Computed values

We ran PBE0-D3(BJ) on gaseous Pd(allyl)(hfac) (hfac: hexafluoroacetylacetonato) and found that its R(Pd-C), central atom-ligand is 2.091 Å, its R(Pd-O), central atom-ligand is 2.074 Å, its IAO net atomic charge on the central palladium atom is 0.71 e and its Bader partial charge on the Pd centre is 0.62 e.
When gaseous Pd(CO)4⁺ (doublet, cation of: tetracarbonylpalladium) is calculated with ωB97X-D3(BJ), the central atom–ligand distance d(Pd–C) is 2.129 Å, the smallest C–Pd–C bond angle is 94 degrees and the ∠(C–Pd–C)_max is 150 degrees.
When gaseous Pd(CO)4 (name: tetracarbonylpalladium) is calculated with ωB97X-D3(BJ), the central atom–ligand distance d(Pd–C) is 2.026 Å, the smallest C–Pd–C bond angle is 109 degrees and the ∠(C–Pd–C)_max is 110 degrees.
We ran ωB97X-D3(BJ) on gaseous Pd(CO) (name: carbonylpalladium) and found that its Pd–C distance is 1.861 Å.